Calculated properties

The Mg<sub>Al</sub> defect in Al<sub>3</sub>InAs<sub>4</sub> in P-43m, No. 215 (an ordered alloy) was studied in HSE06 hybrid DFT, where its d<sub>NN</sub>(Mg–As) at q = 0 equals 2.56 Å and its magnesium displacement from the lattice site in the 0 charge state equals 0.04 Å.